First-principles data

## Cu2InGaO4 (P-3m1), neutral Cu interstitial, 32-atom cell, from the pure elements
r²SCAN results
ΔE_f: 2.89 eV

## Mg2Zn3S4Se (Cm)
r²SCAN+D3(BJ)-ATM+SOC results
direction-averaged hole mass m_h (harmonic mean): 0.506 m_e

## Mg6S5Te (C222, no. 21)
PET-OMAD-S (machine-learned potential) results
volume: 24.1 Å3/atom

## VMoIr6 (P-6m2, no. 187)
PBEsol results
elastic stiffness c33: 713.5 GPa
elastic stiffness c44: 188.4 GPa
Poisson's ratio (Voigt–Reuss–Hill average): 0.253

## (100) BaSbO2Cl surface (Cmcm, no. 63), 5.8 Å slab
EV93 results
electron affinity χ: 3.17 eV

## Zr3TiN4 (P-1, no. 2), neutral Zr vacancy defect (site 2 of 2), supercell size: 32 atoms
BEEF-vdW results
electronic DOS in a window of about ±0.4 eV centered on the Fermi energy: 0.324 states/eV per atom

## MgHf3Pd12 (P4/mmm, no. 123), substitutional Zn impurity at the Pd site (site 1 of 5), substituted fraction x = 1/24
r²SCAN results
remark: doubtful
electronic DOS in a window of about ±0.4 eV centered on the Fermi energy: 0.131 states/eV per atom

## Ta2Pt3S2Se8 (P-1, no. 2), substitutional Nb impurity at the Ta site, substituted fraction x = 1/4
r²SCAN+D3(BJ) results
ΔE_sub: -0.17 eV

## TaVMnOs (I4/mmm, no. 139)
r²SCAN results
crystal density: 14.23 g/cm^3
average nearest-neighbor distance: 2.598 Å
lattice parameter a: 4.273 Å
cell length c: 12.20 Å
average distance between Ta and its 14 nearest neighbours: 2.799 Å
average distance between V and its 14 nearest neighbours: 2.800 Å

## MgLaNi4 (F-43m), neutral Mg-on-Ni antisite, 24-atom cell, from the pure elements
LDA results
remark: doubtful: it includes the strain energy of another functional's geometry
ΔE_f: 0.46 eV

## Hf3PdNiSi3 (Amm2), neutral Hf vacancy (next to 6 Hf, 4 Ni and 5 Si), 48-atom cell
HSE06 results
electronic DOS in a window of about ±0.4 eV centered on the Fermi energy: 0.314 states/eV per atom

## Ta2W3Mo4 (P-3m1, no. 164), substitutional Hf impurity at the Mo site (next to 1 Mo, 3 Ta and 4 W), substituted fraction x = 1/16
r²SCAN results
electronic DOS in a window of about ±0.4 eV centered on the Fermi energy: 0.424 states/eV per atom